r²SCAN+U gives the (10-2) facet of Mn3TiTc2O9 (Cc, No. 9) (remark: may be polar) a surface energy of 1.52 J/m2.